compound; space group; functional; effective mass of electrons [mₑ]
Rb2PbGeO4; Pmmn; r2SCAN; 1.10